With rev-vdW-DF2, we obtain for SiH2CH3 adsorbed on Si-terminated CoSi2(111) precovered with 1.3 iPr-amd per nm² (1.49 nm² cell, iPr-amd: N,N'-diisopropylacetamidinate) a minimum adsorbate–surface Si–Co distance of 2.36 angstrom, a shortest adsorbate-surface Si-Si bond length of 2.83 angstrom, an intramolecular C–H bond length of the adsorbed species of 1.10 angstrom, an intramolecular C–Si bond length of the adsorbed species of 1.91 angstrom and a longest Si–H bond in the adsorbed species of 1.52 angstrom.
With rev-vdW-DF2, we obtain for the Si3H8/CoSi(100) adsorption system (Co/Si-terminated, 3.4 CO/nm² preadsorbed) (A = 1.17 nm²) (remark: it may split as it lands) a minimum adsorbate–surface Si–Co distance of 2.26 angstrom, a minimum adsorbate–surface H–Co distance of 1.51 angstrom, a shortest adsorbate-surface Si-Si bond length of 2.55 angstrom, a minimum adsorbate–surface H–Si distance of 1.81 angstrom, a longest Si–H bond in the adsorbed species of 1.84 angstrom and a longest silicon-silicon bond length in the adsorbate of 2.39 angstrom.